Si5C3Ge2 in R3m, +1% biaxial strain in the (0001) plane
functional: PBE
N(E) within ~0.2 eV of E_F: 0.215 states/eV per atom
mean in-plane stress σ_∥ (positive = tensile): 2.510 GPa